First-principles data

At the r2SCAN level, Pb$_{4}$ZrSb$_{3}$O$_{13}$ (R3m) shows an electrons per atom (filled shells, Sb 5s) of 0.7, a band centre from the Fermi level (filled shells, Sb 5s) of -11.27 eV, an electrons per atom (filled shells, Sb 5p) of 1.1, a band centre from the Fermi level (filled shells, Sb 5p) of -8.05 eV, an electrons per atom (filled shells, O 2p) of 4.9 and a band centre from the Fermi level (filled shells, O 2p) of -5.65 eV.

According to r2SCAN, Sc$_{6}$GeP$_{2}$S$_{3}$ (C2/m) has an electrons per atom (filled shells, P 3p) of 4.1, a band centre from the Fermi level (filled shells, P 3p) of -3.47 eV, an electrons per atom (filled shells, S 3p) of 4.8 and a band centre from the Fermi level (filled shells, S 3p) of -5.11 eV.